DFT results

Q: What does r²SCAN give for niobium silicide (Nb7Si) (I4/mmm)?
A: The enthalpy of formation is -0.10 eV per atom.

Task: estimate the WC result for sodium mercury tin chloride (Na2HgSnCl6) (R3).
Answer: conduction-band effective mass 0.73 m_e

Task: estimate the PET-OMat-S (machine-learned potential) result for intermetallic Mn2Mg5Ga (Pbam).
Answer: volume per atom 18.5 A^3/atom

Q: What does r²SCAN give for copper cadmium aluminum selenide (CuCdAlSe3) (Cm)?
A: The conduction-band effective mass is 0.12 m_e.

Q: What does HSE06 give for intermetallic ZrPd5Zn (P4/mmm)?
A: The elastic constant C44 is 74.23 GPa, the ν_VRH is 0.332, the longitudinal wave velocity of the polycrystalline aggregate is 4.652 km/s, the transverse elastic wave velocity in the polycrystal is 2.334 km/s and the elastic-constant Debye temperature TD is 308.0 K.

Q: What does r²SCAN give for palladium selenide (Pd3Se4) (Fd-3m)?
A: The compression modulus is 97 GPa.

Task: estimate the MACE-MPA-0 (machine-learned potential) result for O6SrTeZr (P312) (at 3 GPa).
Answer: volume per atom 15.0 A^3/atom

Task: estimate the r²SCAN result for intermetallic Sc2NiAl3 (R-3m).
Answer: ρ_calc 3.824 g/cc, average nearest-neighbor distance ⟨dNN⟩ 2.705 Å, cell parameter a 5.285 Å, lattice parameter c 12.36 Å and average distance from the Sc site to its 16 nearest neighbors 3.086 Å